Calculated properties

CaZn2As2 in P-3m1, (11-20) surface, 8.4 Å film by DFT-PBE => surface formation energy 0.6 J m⁻²
Mo2RuN3 in Cc, no. 9, neutral V_Mo defect (site 2 of 2), 36-atom supercell by DFT-r2SCAN => mean density of states in a window of roughly ±0.4 eV centred on EF 0.479 states/eV per atom
LiNbS3 in R-3, (11-20) surface, 9.2 Å film by DFT (LDA) => conduction band minimum below the vacuum level 5.6 eV
ordered NaMnAs0.5Sb0.5 in P4mm, no. 99, neutral V_Mn defect, 24-atom supercell by PBEsol+U (remark: doubtful: the moment doesn't fit the electron count, so bands are partly filled on this k-mesh) => net spin magnetization integrated over the cell 3.88 μB, maximum spin magnetic moment on a single atom 4.243 μB
TaSbO5 in C2/m, no. 12, neutral V_Ta defect, 28-atom supercell by DFT-r2SCAN (remark: doubtful) => net spin magnetization integrated over the cell 4.998 μB
rock-salt KCl(001) surface in Fm-3m, no. 225, 15.6 Å thick film by PBE+D3(BJ) => ionization energy 6.2 eV [experimental value: KCl (Fm-3m): ionisation energy 8.72 eV (photoelectric threshold)]
InCu7O4 in C2/m, no. 12, neutral V_O defect (3-fold site), 24-atom supercell, elemental reference states by MACE-MPA-0+D3(BJ) (machine-learned potential) => E_f 2.1 eV
ZnAl3C3 in R3m, no. 160 by DFT-PBEsol => volume per atom 12 Å³/atom